With PBE0-D3(BJ)//ωB97X-D3(BJ), we obtain for the gas-phase silylation MoH2Cp2 + Si2H6 → MoH(SiH3)Cp2 + SiH4 (remark: not checked against measurements; a lower saddle may exist) a singlet TS enthalpy relative to isolated reactants (T = 298 K) of 155.6 kJ mol⁻¹. Calculations on the gas-phase reaction AlCl2(OEt) → AlCl2(OH) + C2H4 with ωB97M-V//PBE0-D3(BJ) (remark: not checked against measurements) yield a single-step enthalpy barrier at 298 K of 258.5 kJ mol⁻¹, a ΔG‡ (298 K, 1 bar), one step of 259 kJ mol⁻¹, a ΔG‡ (500 K, 1 bar), one step of 259 kJ mol⁻¹ and a ΔG‡ (700 K, 1 bar), one step of 259 kJ mol⁻¹. Calculations on the gas-phase reaction GeCl3(NMe2) → GeHCl3 + MeN=CH2 with PBE0-D3(BJ) (remark: not checked against measurements) yield a single-step enthalpy barrier at 298 K of 298.0 kJ mol⁻¹ and an entropy change from reactants to transition state at 298 K and 1 bar, one step of 3 J/(mol K). With ωB97M-V//ωB97X-D3(BJ), we obtain for the gas-phase reaction HfCp2Cl2 + Si(O)(OSiH3)2 → Hf(OSi(OSiH3)2(cyclo[CHCHCHCHCH]))CpCl2 (second reactant: a molecular model of a silanone, which is an Si=O; surface modeled: silica) (remark: not checked against measurements) a singlet TS enthalpy relative to isolated reactants (T = 298 K) of 48.6 kJ mol⁻¹. Calculations on the gas-phase reaction TaH(OEt)4 → Ta(OEt)3 + EtOH with ωB97M(2)//PBE0-D3(BJ) (remark: not checked against measurements; the saddle lies below the separated products) yield a single-step enthalpy barrier at 298 K of 231.0 kJ mol⁻¹. With PBE0-D3(BJ), we obtain for the gas-phase reaction W(NtBu)2(NMe2)2 → W(NtBu)2H(NMe2) + MeN=CH2 (remark: not checked against measurements) a single-step enthalpy barrier at 298 K of 213.2 kJ mol⁻¹ and an entropy change from reactants to transition state at 298 K and 1 bar, one step of -23 J/(mol K). With CCSD(T)//PBE0-D3(BJ), we obtain for the gas-phase reaction SiI3OCH(CH2N(CH3)2)(CH3) → CH3N(CH3)CH2CHCH2 + SiI3OH (remark: the same calculation in ωB97M-V missed its lab check on main-group barriers) a single-step activation enthalpy at 298 K of 227.2 kJ mol⁻¹. With PBE0-D3(BJ), we obtain for the gas-phase reaction AlCl2(OMe) → AlHCl2 + HCHO (remark: not checked against measurements; the saddle lies below the separated products) a single-step enthalpy barrier at 298 K of 179.8 kJ mol⁻¹ and an entropy change from reactants to transition state at 298 K and 1 bar, one step of -9 J/(mol K). Calculations on the gas-phase reaction Si2Cl6 + HF → Si(SiCl3)FCl2 + HCl with PBE0-D3(BJ) (remark: not checked against measurements; the barrier from the reactants' complex may be much higher) yield a single-step enthalpy of the transition state relative to separated reactants at 298 K of 95.9 kJ mol⁻¹ and an entropy change from separated reactants to the transition state of one step (298 K, 1 bar) of -131 J/(mol K). With PBE0-D3(BJ)//ωB97X-D3(BJ), we obtain for the gas-phase reaction Hf(MeCp)2(CH3)2 + SiH3NHSiH3 → Hf(N(SiH3)2)(MeCp)(CH3)2 + MeCpH (second reactant: a molecular model of an imide bridge; surface modeled: silicon nitride; MeCpH: 1-methylcyclopentadiene) (remark: not checked against measurements) a singlet TS enthalpy relative to isolated reactants (T = 298 K) of 113.2 kJ mol⁻¹. Calculations on the gas-phase abstraction CuCl + H → Cu + HCl with PBE0-D3(BJ)//ωB97X-D3(BJ) (remark: the same calculation in ωB97M-V missed its lab check on activation energies) yield an activation enthalpy at 298 K relative to the separated reactants on the doublet surface of -48.2 kJ mol⁻¹. With ωB97M-V//PBE0-D3(BJ), we obtain for the gas-phase reaction BiH2(CF3) → BiH + CHF3 (remark: not checked against measurements; the products need a change of spin) a single-step enthalpy barrier at 298 K of 164.7 kJ mol⁻¹, a ΔG‡ (298 K, 1 bar), one step of 164 kJ mol⁻¹, a ΔG‡ (500 K, 1 bar), one step of 163 kJ mol⁻¹ and a ΔG‡ (700 K, 1 bar), one step of 163 kJ mol⁻¹.